Calculated properties

compound	space group	functional	per-axis rms displacement of La atoms from equilibrium at 298 K [Å]	per-axis rms displacement of Pd atoms from equilibrium at 298 K [Å]	per-axis rms displacement of In atoms from equilibrium at 298 K [Å]
LaPdIn2	Cmcm	r²SCAN	0.102	0.104	0.101